Calculated properties

We ran DFT (r2SCAN) on an O atom (bonded to 3 Ga; 1.56 Å from the defect) at interstitial H (charge +1; as a hydroxyl; nearest metals Ga at 2.4 Å, Zn at 2.5 Å, Zn at 2.5 Å, Ga at 2.6 Å and Ga at 2.8 Å) in amorphous GaZnO_x (Ga/Zn = 5/1) (remark: such values missed their lab check; a learned potential made the glass; the sign means little, as η is near 1) and found that its quadrupole coupling C_Q of ¹⁷O is -3.79 MHz and its field-gradient asymmetry η is 0.90.
When a surface Si atom (bonded to 4 Ni and Si, and to Hf and I of the adsorbate; 0.1 Å below the adsorbate-free surface's top heavy atom) beside intact adsorbed HfI4 on clean NiSi(010) slab (Miller indices referred to the Pnma cell with b shortest) (coverage = 0.89/nm2) is calculated with r2SCAN+rVV10 (remark: the thin slab distorts; the surface is metastable, as it has a lower form; partly dissociated, with a bond stretched by over 18%; at best metastable, as a reacted form is lower), the shortest bond length Si-Ni is 2.23 Å, the longest bond length Si-Ni is 2.39 Å, the bond length Si-Si is 2.56 Å, the bond length Si-Hf (to the adsorbate) is 2.67 Å and the bond length Si-I (to the adsorbate) is 2.76 Å.
We ran HISS on C on Si's site near the interface of Al2O3 on 4H-SiC(0001) (1.0 Å into the 4H-SiC from interface 1, the Si face, (0001), of 4H-SiC against Al2O3, at a site bonded to 3 C + 1 O) (remark: one site in one model; includes a wider rearrangement of the stack; the same calculation in HSE06 missed its lab check) and found that its transition level above valence band of 4H-SiC (+2/0) is 0.22 eV.
We ran HSE06 ΔSCF on r2SCAN geometries on a Zn atom (with a share of the trapped electrons; neighbours O at 1.92, 2.07 and 2.34 Å; nearest metal In at 2.53 Å; 4.04 Å from the defect) at interstitial H (charge -1; as a hydroxyl; nearest metals Zn at 2.3 Å, Zn at 2.4 Å, Ga at 2.6 Å, Zn at 2.8 Å and Ga at 3.1 Å) in amorphous 1:2:1 indium-gallium-zinc oxide (remark: not checked against measurements; a learned potential made the glass; metals trap two of the electrons, and in HSE06 such forms are almost never as stable as charge +1; without the cell's charged background, about 0.2 eV higher per unit of positive charge) and found that its core-level Zn 2p binding-energy shift (relative to its element's mean in the defect-free film) is 0.15 eV.
When gaseous MoH (name: molybdenum monohydride) is calculated with binary-encounter-Bethe (BEB) theory on G0W0 levels//ωB97X-D3(BJ) (remark: not checked against measurements), the total electron-impact ionization cross section at 8 eV is 0.0571 Å², the total electron-impact ionization cross section at 10 eV is 0.815 Å², the total electron-impact ionization cross section at 12 eV is 1.95 Å², the total electron-impact ionization cross section at 15 eV is 3.43 Å², the total electron-impact ionization cross section at 20 eV is 5.14 Å² and the total electron-impact ionization cross section at 30 eV is 6.83 Å².
We ran RPBE//rev-vdW-DF2 on the reaction Mo(N(CH3)2)4* + H* → Mo(N(CH3)2)3* + HN(CH3)2* on Si-terminated tetragonal MoSi2(112) (remark: this method puts whole depositions too far uphill) and found that its reaction energy (each species adsorbed separately) is -2.31 eV.
We ran DFT (r2SCAN) on a Ga atom (bonded to 5 O at 1.87 to 2.03 Å) in amorphous 1:4:1 indium-gallium-zinc oxide (melt-quench model no. 8, without defects) (remark: such values missed their lab check; a learned potential made the glass) and found that its quadrupole coupling C_Q of ⁷¹Ga is -13.3 MHz and its field-gradient asymmetry η is 0.32.
When RhCl3 on Si-terminated MnP-type RhSi(011) (cell axes b < a < c) pre-covered with 15.2 H/nm² (periodic surface cell of 1.58 square nanometres) is calculated with rev-vdW-DF2 (remark: an adsorbed state may be short-lived), the net Bader charge on the adsorbate is -1.33 e, the work function change on adsorption is 0.66 eV and the highest harmonic wavenumber of the adsorbate is 345 cm-1.
When cleavage through a sheet of P on Si sites in the (111) plane of Si [Fd-3m] (7.8 P atoms/nm² (1 per primitive in-plane cell), charge-neutral supercell, cleaved between atomic layers 2.36 Å apart) is calculated with PBEsol on rescaled r2SCAN geometries (remark: not checked against measurements), the change in the rigid work of separation per P atom (from the pure crystal's) is -1.22 eV, the peak traction (in rigid separation, estimated at r2SCAN's peak opening) is 17.5 GPa and the relative change in the peak traction (from the pure crystal's, estimated at r2SCAN's peak opening) is -18.3 %.
When a single Ag adatom at a triangular-microfacet step edge (B step) on the (0001) face of Hf is calculated with DFT-PBEsol, the energy at the step's foot relative to the terrace is -0.302 eV.
We ran DFT (r2SCAN) on an extra Sc atom in organosilicate glass (SiCOH) with one methyl group to three Si (charge +1, Fermi level at mid-gap, mean over cells' lowest sites) (remark: not checked against measurements; the glass is a bond-switching model) and found that its solution energy (against bulk Sc) is -0.42 eV and its solution energy (against a free Sc atom) is -4.43 eV.
When a substitutional Ni impurity at the Ti site in rutile (TiO2) (spin state with total moment 2 μB for defect charge +2 and 1 μB for defect charge +1) is calculated with HISS (remark: the same atoms are lower as another defect; the spin is unsure; one charge is never the lowest (negative U); depends on the cell's size), the mass-weighted displacement ΔQ between the charge states (+2/+1) is 2.91 amu^½ Å and the largest displacement of an atom between the charge states (+2/+1) is 0.22 Å.
We ran DD-PBE0 on HSE06 geometries on a substitutional Sc impurity at the Hf site next to a substitutional W impurity at the Hf site in ZrHfO4 [Pc] (polar orthorhombic phase, Hf and Zr in alternate (001) planes, charge 0, spin 1/2, about C1 symmetry, nucleus: Sc with 7 O at 2.06 to 2.49 Å, part of the defect, 3.57 Å from the atom with the most spin) (remark: not checked against measurements) and found that its quadrupole coupling eQVzz/h of ⁴⁵Sc is -15.5 MHz.
We ran r2SCAN+rVV10 on the reaction Y-O-H* + Zr(NMe2)4 → Y-O-Zr(NMe2)3* + HNMe2 (next cycle's ligand exchange; following O-H* + YCp3 → O-Y(C5H5)2* + CpH and then O-Y(C5H5)2* + H2O → O-Y(C5H5)(OH)* + CpH and then O-Y(C5H5)(OH)* + H2O → O-Y(OH)2* + CpH; the grafted Y is bonded to three O and one OH of the surface) on (101)-oriented alpha-cristobalite SiO2 with a silanol number of 4.9 OH/nm2 (all single silanols) (computational cell spanning 1.63 nm^2) (remark: not checked against measurements; a surface group had already gained or lost an atom, unlike in the equation; the starting fragment isn't quite the equation's) and found that its adsorption energy before reaction (negative if bound) is -2.04 eV, its reaction energy (from the separated reactants to the separated products) is -1.47 eV, its reaction energy (from the separated reactants to the adsorbed products, before desorption) is -2.45 eV and its desorption energy of the gaseous product is 0.98 eV.
We ran optB86b-vdW on r2SCAN geometries on the neutral Zr vacancy in ZrC [Fm-3m] (chemical-potential range limited by precipitation of the pure elements or by vacancies forming spontaneously, without other compounds as competing phases) (remark: not checked against measurements; a lower resting form isn't counted; the vacancy reconstructs) and found that its formation energy (Zr-rich) is 7.61 eV and its formation energy (C-rich) is 6.42 eV.
We ran ωB97M-V/SMD//B3LYP-D4 on the first transition state in the aqueous cleavage of the Ge-Cl bond of Ge(OH)3-Cl by HCl (3 further explicit waters, etchant at 1 mol/L, its parts already together, associative path; at this point: Ge-Cl forms) and found that its Ge-Cl Wiberg bond order (bond to the leaving group) is 0.79, its intrinsic atomic orbital charge on the central Ge is 1.54 e, its intrinsic atomic orbital charge on the leaving Cl is -0.39 e and its Ge-Cl Wiberg bond order (forming bond) is 0.28.